Calculated properties

Formula  Method  Valence offset (film less substrate) [eV]  Conduction offset (film less substrate) [eV]
V₂O₅(001) [P2₁/m]/MoO₃(100) [Pnma] interface  r2SCAN+rVV10 with HSE06 band edges  -0.29  -0.66